r²SCAN+rVV10 predicts that a surface O atom (bonded to 3 Hf, and to Hf of the adsorbate; 1.1 Å below the adsorbate-free surface's top heavy atom) beside intact adsorbed Hf(NMe2)4 on hydroxylated monoclinic HfO2(-111), with 2.3 terminal OH and 2.3 bridging OH per nm² (coverage 0.76 per nm²) (remark: at best metastable, as a reacted form is lower) has an O-Hf bond length (min) of 2.19 Å, a longest O–Hf bond length of 2.30 Å and a length of the O-Hf bond to the adsorbed species of 2.25 Å.